{"compound": "orthorhombic Al2ZnW", "space_group": "Pmm2", "method": "DFT-HSE06", "average DOS within approximately ±0.2 eV of the Fermi level [states/eV per atom]": 0.297, "mean magnitude of the group velocity on the Fermi surface [10⁵ m/s]": 6.843}
{"compound": "trigonal ordered Mg0.8Cd0.2Te", "space_group": "P3m1", "method": "DFT-PBEsol", "ΔEf [eV/atom]": -0.73}
{"compound": "Na2InGaSe4", "space_group": "I-4", "method": "AM05", "electron effective mass m* [mₑ]": 0.23}
{"compound": "TiTa4Re5", "space_group": "P4/mmm", "method": "DFT-PBEsol", "remark": "without LO-TO splitting", "highest optical phonon frequency at Γ [1/cm]": 325}
{"compound": "tetragonal Ru4TiGe3", "space_group": "I4/mmm", "method": "DFT-r2SCAN", "average DOS within approximately ±0.2 eV of the Fermi level [states/eV per atom]": 0.124, "Hill shear modulus [GPa]": 74.69, "VRH-averaged elastic modulus E [GPa]": 202.9, "elastic stiffness coefficient c11 [GPa]": 363.9, "elastic stiffness coefficient c12 [GPa]": 206.1, "elastic stiffness coefficient c13 [GPa]": 146.3}
{"compound": "S", "space_group": "P21/c", "method": "r²SCAN+D3(BJ)", "remark": "doubtful", "electron effective mass m* [mₑ]": 0.84}
{"compound": "tetragonal UCs2O4", "space_group": "I4/mmm", "method": "DFT-PBEsol", "lowest optical-branch frequency at the BZ center (negative for an imaginary mode) [1/cm]": 64.52, "⟨ε∞⟩": 4.144, "long-wavelength index of refraction (isotropic average)": 2.036, "ne − no": -0.225}
{"compound": "tetragonal Ag4S3", "space_group": "I41/amd", "method": "DFT-r2SCAN", "volume [Å³ per atom]": 24.2}